Computed values

When Cr3Ni (space group Pm-3n, No. 223) is calculated with MS-PBEl, the computed E_gap is 0.00 eV. We ran PBEsol on AsNa2O4Tl (space group I-42m, No. 121) (at the lattice parameters of Na2TlPO4) and found that its C44 is -78.65 GPa. When RuRhCo6 (space group Pmm2) is calculated with r2SCAN, the computed E_gap is 0.00 eV. We ran PBEsol on FeOF (space group P41212) (remark: not the ground state; doubtful) and found that its volume per atom is 10.1 Å³ per atom.